First-principles data

r²SCAN run on Ca2Ru2BP2 [C2/m] finished: wavelength of the reflectance dip = 540 nm, reflectance R(λ_dip) = 37 %
r²SCAN run on La3Mg2Pt3 [P63/mcm] finished: wavelength of the reflectance dip = 440 nm, reflectance R(λ_dip) = 39 %
r²SCAN run on BaCaSi [P-62m] finished: wavelength of the reflectance dip = 480 nm, reflectance R(λ_dip) = 40 %
r²SCAN run on Gd₃ZnO [Pm-3m] finished: wavelength of the reflectance dip = 470 nm, reflectance R(λ_dip) = 44 %